Task: estimate the ωB97X-D3(BJ) result for gaseous RuCp(SiH3)(CO)2 (name: dicarbonyl(cyclopentadienyl)(silyl)ruthenium).
Answer: ∠Cp–Ru–Si 118 deg